First-principles data

monoclinic C16H18 (P21/c) by r²SCAN+rVV10 -> effective mass mn* for electrons 16° away from the a axis 1.1 m₀, electron effective mass in a direction tilted 16 degrees from the perpendicular to the ab plane 1.9 m₀, effective electron mass in the b direction 2.4 m₀
rhombohedral Al2VO7B2 (R32) by r²SCAN+U -> second-order elastic constant C11 230 GPa, second-order elastic constant C12 75.6 GPa, second-order elastic constant C13 64.6 GPa, second-order elastic constant C33 203 GPa, second-order elastic constant C44 23.2 GPa, second-order elastic constant C14 9.9 GPa